vitreous MgSiO3, reaction Si-O + HF → Si-F + H-O of one molecule with one Si-O bond, at a representative 1.7 Å Si–O bond, with the attacked Si coordinated by 4 O, and the leaving O by 2 Si and 1 Mg at 110° and 111° to that bond / transition-state theory on r2SCAN+rVV10 (remark: not checked against measurements; a learned potential made the glass; other bonds change too; rough, as the saddle's unstable mode wasn't resolved; no tunnelling or back reaction) / log10 of the prefactor in s⁻¹ (including the zero-point term, 25 °C) 13.5 / log10 of the prefactor in s⁻¹ (including the zero-point term, 400 °C) 13.2 / log10 of the prefactor in s⁻¹ (including the zero-point term, 900 °C) 13.1
amorphous SiO2 with one OH group to six Si (modelled as Si36O75H6), reaction Si-OH + H2 → Si-H + H2O of one molecule with one Si-OH bond, at one 1.62 Å bond picked for a low transition state, with the attacked Si bonded to 4 O, and the leaving O to 1 H and 1 Si at an angle of 118° to the bond / transition-state theory on r2SCAN+rVV10 (remark: not checked against measurements; the glass is a bond-switching model; no tunnelling or back reaction) / log10 of the prefactor in s⁻¹ (including the zero-point term, 25 °C) 11.8 / log10 of the rate constant in s⁻¹ (once the molecule is beside the bond, 400 °C) -4.6 / log10 of the rate per bond in s⁻¹ (in equilibrium with the gas at 1 bar, 400 °C) -10.6 / log10 of the prefactor in s⁻¹ (including the zero-point term, 400 °C) 11.5 / log10 of the rate constant in s⁻¹ (once the molecule is beside the bond, 900 °C) 2.0 / log10 of the rate per bond in s⁻¹ (in equilibrium with the gas at 1 bar, 900 °C) -3.5